rev-vdW-DF2//PBE0-D3(BJ) gives the gas-phase reaction Mo((CH3)3CN)2Cl2 → Mo((CH3)3CN)(NH)Cl2 + CH3C(CH2)CH3 (remark: the same calculation in ωB97M-V missed its lab check on main-group barriers) a single-step activation enthalpy at 298 K of 216.1 kJ mol⁻¹. DD-r2SCAN predicts that interstitial Ir in α-quartz SiO2 [P3221] (in its lowest form at each charge) (remark: the supercell may bias an open shell's anisotropy; not checked against measurements) has a minimum eigenvalue of the elastic dipole tensor P(q = +1), electron chemical potential at the VBM (positive for a defect that expands the host) of 3.6 eV, an intermediate principal value of the elastic dipole tensor (positive = expansive) for charge state +1, Fermi level at the VBM of 4.3 eV and a maximum principal elastic dipole, charge +1, E$_{F}$ − E$_{VBM}$ = 0 (positive for expansion) of 7.3 eV. HSE06 + Boltzmann transport with a constant mean free path predicts that TaNi$_{2}$Te$_{3}$ [P2$_{1}$/m] (geometry optimized at the r²SCAN level, axis convention b < a < c) (remark: the same calculation in r2SCAN missed its lab check; without dispersion, so weakly bound layers or chains may lie too far apart; the mean Hall coefficient's sign depends on the scattering that is assumed; so anisotropic that a polycrystal's value can lie far from the mean; numerically unsure, as it hardly conducts in one direction) has an orientation-averaged normal Hall coefficient at 295 K (low field, negative for n-type conduction) of 9.11 ×10⁻¹⁰ m³/C. B2GP-PLYP-D3(BJ)//ωB97X-D3(BJ) predicts that the gas-phase dissociative ionization e⁻ + Ta(NtBu)(OH)3 → Ta(OH)3⁺ + NtBu + 2 e⁻ (remark: not checked against measurements) has a thermochemical threshold E$_{th}$(0 K) of 12.38 eV. scalar-relativistic LDA gives the O + Pb system (two neutral atoms in free space) (most stable electronic state found, E = 0 for the dissociated atoms) (remark: not checked against measurements; lacks spin-orbit coupling, which matters here) an interatomic potential at 1.5 Å of -1.173 eV, an interatomic potential at 1.6 Å of -4.124 eV and an interatomic potential at 1.8 Å of -6.498 eV. LC-ωPBE-D3(BJ)/SMD//B3LYP-D4 gives the aqueous-phase reaction between HCl and Sn(OH)$_{2}$(CH$_{3}$)(OSn(OH)$_{2}$(CH$_{3}$)) producing SnCl(OH)$_{2}$(CH$_{3}$) and Sn(OH)$_{3}$(CH$_{3}$) (1 M undissociated species in pure water, implicit solvent only) (remark: checked against only a few measurements) a reaction Gibbs energy Δ$_{r}$G at 25 °C of -75.0 kJ mol⁻¹. r2SCAN + one-dimensional multiphonon theory with HSE06 coupling gives As on Si's site next to a vacancy of C in 4H-SiC [P63mc] (on the hexagonal site of C and the hexagonal site of Si, net spin 1 μB at charge +2 and 0 μB at charge +1) (remark: from an extrapolated curve; other routes probably dominate; such values missed their lab check badly, and real capture can be far faster) a direct multiphonon electron capture cross-section at 300 K, charge state +2 of 4.4e-24 cm². PBE0-D3(BJ)//ωB97X-D3(BJ) predicts that gas-phase negative ion formation via e⁻ + HfF$_{4}$(NH$_{3}$) → HfF$_{3}$(NH$_{3}$)⁻ + F (remark: not checked against measurements) has a thermochemical threshold E$_{th}$(0 K) of 6.25 eV.